Simulation summary

formula; symmetry; theory; calculated band gap [eV]
Nb5C2; C2/c; DFT-LDA; 0.00